transgranular (lattice) diffusion of Zr in fcc Cu by RPBE (remark: the same calculation in r2SCAN missed its lab check) -> relative energy of substitutional Zr, referenced to the most stable Zr state there 0.00 eV, E(Zr_Cu + V_Cu pair) − E(most stable Zr state there) 0.81 eV
interfacial diffusion of Zr at the Cu(111)/Ru(0001) coincidence interface, surface cell ratio 13:12, misorientation 16.1°, Ru strain ε1 = -2.7%, ε2 = -2.7% by r2SCAN (remark: this method missed its lab check; an idealized interface) -> relative energy of substitutional Zr, referenced to the most stable Zr state there 0.00 eV, E(Zr_Cu + V_Cu pair) − E(most stable Zr state there) 0.53 eV
in-plane Zr diffusion at the Cu(111)/TiN(111) coincidence interface (N-terminated TiN), periodic interface cell with 4:3 surface cells, 30° between the lattices, TiN strain -2.4% × -2.4% by RPBE (remark: the same calculation in r2SCAN missed its lab check; an idealized interface) -> relative energy of substitutional Zr, referenced to the most stable Zr state there 0.17 eV, E(Zr_Cu + V_Cu pair) − E(most stable Zr state there) 0.00 eV
Zr migration in bulk Mo by r2SCAN (remark: this method missed its lab check) -> relative energy of substitutional Zr, referenced to the most stable Zr state there 0.00 eV, E(Zr_Mo + V_Mo pair) − E(most stable Zr state there) 2.87 eV